Calculated properties

Compound  Case  Method  Remark  Result
SiHCl3(ads) → SiHCl2(ads) + Cl(ads) on MoSi2(112) (tetragonal, Si termination, Br precoverage 6.5 nm⁻²)  cell cross-section 1.24 nm^2  r²SCAN+rVV10//rev-vdW-DF2  the same calculation in rev-vdW-DF2 missed its lab check on clean surfaces' barriers; the surface itself rearranges; the layer rearranges into a higher form than its reference, and a lower one may exist; the layer has a lower arrangement that the search missed; the barrier may be too high, as the path starts above the reactants' lowest state; counts from the reactant's rearranged layer; the top may be too high, as its layer is in a higher form than the reactant's  activation barrier for the back reaction starting from separately adsorbed products 2.33 eV
SiH3Cl* → SiH2Cl* + H* on Ni/Si-terminated NiSi(111) with 1.9 Cp/nm² preadsorbed  cell cross-section 1.54 nm^2  r²SCAN+rVV10//rev-vdW-DF2  the same calculation in rev-vdW-DF2 missed its lab check on clean surfaces' barriers; the surface itself rearranges  activation barrier for the back reaction starting from separately adsorbed products 1.37 eV; TS energy vs. gas-phase reactant -0.48 eV
C54-TiSi2(111) surface step Si3H8(a) → SiH3SiH2SiH2(a) + H(a) (Si-terminated, 4.4 CH3CH(CH3)O/nm² preadsorbed)  cell cross-section 1.36 nm^2  r²SCAN+rVV10//rev-vdW-DF2  the same calculation in rev-vdW-DF2 missed its lab check on clean surfaces' barriers; the surface itself rearranges; the layer rearranges into a higher form than its reference, and a lower one may exist; the layer has a lower arrangement that the search missed; the saddle has no imaginary mode on a rigid slab; counts from the reactant's rearranged layer; the top may be too high, as its layer is in a higher form than the reactant's; the search may have missed a lower arrangement of the layer; the barrier may be too low, as DFT didn't follow the whole path  activation barrier for the back reaction starting from separately adsorbed products 1.52 eV